- Ca$_6$PdBi$_2$(10-10) slab (P-62m), 7.2 Å slab: BEEF-vdW work function Φ 3.1 eV
- TiNi$_2$Cu(110) slab (P4/mmm), 6.4 Å slab: PBEsol work function Φ 4.7 eV
- Fe$_4$Pt(110) slab (I4/m), 4.6 Å slab: r2SCAN+rVV10 work function Φ 4.0 eV
- LaScNi$_2$Si$_2$(11-20) slab (P-3m1), 8.2 Å slab: PBEsol work function Φ 3.8 eV
- YCoAl$_2$, thin film exposing the (001) face, with a thickness of about 14 Å: r2SCAN work function Φ 4.1 eV
- Ti$_4$NO(110) slab (I4$_1$md), 12.3 Å slab: r2SCAN (remark: doubtful: the cells may differ in a second way, such as a distortion that only some of them made, so their differences needn't come from the stated change) work function Φ 3.5 eV
- tungsten diarsenide (WAs$_2$) (Cmc2$_1$), (010)-oriented surface, 11.7 Å slab: r2SCAN work function Φ 4.9 eV
- La3In2Ge (P-3m1), (10-10) surface, 4.7 Å film: r2SCAN work function Φ 3.2 eV